First-principles data

## tetragonal Nb4SiBi2 in I4/mcm, (101) face, 11.1 Å thick
HSE06 results
remark: doubtful: it includes the strain energy of another functional's geometry
E_surf: 1.70 J/m2

## tetragonal Hf4CuZn intermetallic in P4/mmm
r²SCAN results
mean density of states in a window of roughly ±0.4 eV centred on EF: 0.600 states/eV per atom

## cubic Hf4Co7Ge6 (hafnium cobalt germanide) in Im-3m, Ir-for-Co substitution (Ir_Co) (6-fold site), 1 out of 14
LDA results
remark: doubtful: it includes the strain energy of another functional's geometry
energy of substitution: -0.58 eV

## TiNi4 in I4/m, (110) surface, 7.9 Å film
HSE06 results
calculated bandgap: 0.00 eV

## Ag3TeS3 in P21/m, neutral S vacancy (site 1 of 3), 28-atom cell
PBEsol results
average nearest-neighbor outward relaxation at the defect site: -0.629 Å
maximum host-atom displacement Δr_max: 1.244 Å

## rhombohedral CoOsF6 (cobalt osmium fluoride) in R-3, Cr-for-Co substitution (Cr_Co), 1 out of 4
PBEsol+U results
remark: doubtful
calculated widest gap in the density of states around EF: 0.437 eV

## trigonal CsYMnBr6 (cesium yttrium manganese bromide) in P312, (11-20) face, 10.5 Å thick
LDA results
remark: doubtful: it includes the strain energy of another functional's geometry
E_surf: 0.28 J/m2

## monoclinic GaAl7P3As5 in Pm, neutral vacancy on the Al sublattice (V_Al) (site 6 of 7), 32-atom host supercell
HSE06 results
calculated widest gap in the density of states around EF: 1.433 eV
calculated energy gap between occupied and unoccupied states: 0.000 eV

## trigonal HfPt3Se6Te2 in P3m1, neutral vacancy on the Pt sublattice (V_Pt) (site 3 of 3), 36-atom host supercell
r²SCAN+D3(BJ) results
mean density of states in a window of roughly ±0.4 eV centred on EF: 0.335 states/eV per atom

## tetragonal Rh2Zn intermetallic in I4/mmm, (001) face, 10.9 Å thick
PBEsol results
E_surf: 2.94 J/m2

## Pt3Cu5 in Cmmm
HSE06 results
mean density of states in a window of roughly ±0.4 eV centred on EF: 0.358 states/eV per atom

## trigonal LiRhS2 (lithium rhodium sulfide) in P-3m1
PBEsol results
C13: 42.54 GPa
C33: 88.12 GPa
C44: 32.68 GPa
Voigt-Reuss-Hill Poisson ratio ν_VRH: 0.272
vL (polycrystal): 5.287 km/s
isotropic aggregate VS: 2.958 km/s

## monoclinic Sr2NiGe2 (strontium nickel germanide) in C2/m, neutral vacancy on the Sr sublattice (V_Sr) (8-fold site), 30-atom host supercell
r²SCAN+rVV10 results
mean density of states in a window of roughly ±0.4 eV centred on EF: 0.606 states/eV per atom

## trigonal HgZn2SSe2 in P3m1, Al-for-Hg substitution (Al_Hg), 1 out of 4
r²SCAN results
lattice parameter a: 4.015 Å
lattice constant c: 10.09 Å
avg. dopant–NN distance (4 neighbors): 2.410 Å
lattice volume change on a per-atom basis: -0.891 %

## hexagonal ordered Sn0.5Ge0.25Si0.25 in P63mc
mBEEF results
mean density of states in a window of roughly ±0.4 eV centred on EF: 0.198 states/eV per atom

## orthorhombic TiPdSi (titanium palladium silicide) in Pnma, (001) face, 3.7 Å thick
PBEsol results
E_surf: 2.34 J/m2

## orthorhombic Ir2Co3PtAl2 intermetallic in Pmmm
PBEsol results
atomic volume: 12.7 Å^3/atom

## Hf2CuGe (hafnium copper germanide), slab model of the (010) surface, about 8 Å thick, orientation given in the ordered crystal's axes, with zinc in place of the outermost copper
PBEsol results
electron work function: 4.18 eV

## tetragonal BeHg2PbS4 (beryllium mercury lead sulfide) in P-42m
sX-LDA results
calculated bandgap: 0.52 eV

## tetragonal Rb2HgGeSe4 in I-42m
r²SCAN results
average electron effective mass: 0.48 m₀

## tetragonal RbIF in I4/mmm
LDA results
atomic volume: 27.6 Å^3/atom

## tetragonal LaY3Ag2 intermetallic in P4/mmm, (110) face, 10.1 Å thick
r²SCAN results
E_surf: 0.94 J/m2

## triclinic Cd2BiSbAs2O10 in P1
r²SCAN results
atomic volume: 14.4 Å^3/atom

## CuGaAl in P4/nmm, (100) surface, 16.3 Å film
r²SCAN+D3(BJ) results
electron work function: 4.58 eV